Computed values

PBEsol run on Ag2CuPO4 (P1, #1), +0.8% uniaxial strain along [001] finished: cell volume per atom = 12.5 A^3/atom
r²SCAN run on Sc5Pt4Sn (P4/mmm, #123), +1.6% uniaxial strain along [100] finished: N(E) within ~0.2 eV of EF = 0.574 states/eV per atom
SevenNet-l3i5 (machine-learned potential) run on GdPtAl4Ge2 (R-3m, #166) (remark: without LO-TO splitting) finished: highest Γ-point phonon frequency = 269 1/cm
r²SCAN run on Sc3SbO3 (C2/m, #12) finished: calculated energy band gap = 0.00 eV